HSE06 on r2SCAN geometries run on amorphous InGaZnO₄ generated with a cooling rate of 270 K/ps, Ga atom (neighbours O at 1.80, 1.83 and 1.90 Å; H at 1.64 Å; nearest metal Zn at 3.07 Å; 1.64 Å from the defect) at an O vacancy holding two H (charge +2; as one H on metal and a hydroxyl; the missing O was bonded to 2 Ga and 1 Zn; nearest metals Ga at 1.8 Å, Zn at 1.9 Å, Ga at 2.4 Å, In at 2.8 Å and Zn at 3.6 Å) (remark: such values missed their lab check; a learned potential made the glass; includes a lasting rearrangement of the glass) finished: quadrupole interaction constant C_Q of the ⁷¹Ga nucleus = -17.5 MHz, EFG asymmetry parameter η = 0.12